{"compound": "AlN(0001) slab with three F adatoms per four first-layer Al atoms", "system": "surface Al atom (bonded to 3 N and F; 1.8 Å below the adsorbate-free surface's top heavy atom) beside intact adsorbed ZrCl4, at a coverage of 1.00/nm²", "method": "r2SCAN ΔSCF on r2SCAN+rVV10 geometries", "remark": "its lab check passed, but had no case like this; the slab has an unscreened polarization field; the slab's own field lowers the top's lines by roughly 0.55 eV against the substrate's; a bond of the surface opens", "core-level Al 2p3/2 binding-energy shift (relative to the substrate's own line) [eV]": 0.83, "initial-state part of the Al 2p3/2 shift (relative to the substrate's own line) [eV]": 0.56}